Simulation summary

Calculations on BaCoZnAs2 (I-4m2) (u: 5.9, j: 0.75, double counting: fixed, bands: r2scan, kelvin: 600) with r2SCAN+DMFT at 600 K with U = 5.9 eV, J = 0.75 eV and a fixed double counting, paramagnetic yield a gap in the paramagnetic DMFT spectral function of 0.0 eV, a maximum persistent local magnetic moment along one axis in the paramagnetic state (DMFT) of 0.81 Bohr magnetons and a largest DMFT instantaneous local moment m_inst along the spin quantisation axis of 1.59 Bohr magnetons.
Calculations on Tc3Rh (P6_3/mmc) with r²SCAN yield a formation energy of -0.18 eV/atom.
With HSE06, we obtain for KBa2Be2(BC4O12)(CO3)2 (C2) a mean atomic volume of 12.8 Å³ per atom.
With r2SCAN+rVV10, we obtain for CoGa2VTe6 (P2/m) a decomposition energy ΔE_d (compound minus competing phases) of 24 meV atom⁻¹, an atomization energy per atom of 3.47 eV/atom and a density of states at the Fermi level of 0.23 per eV per atom.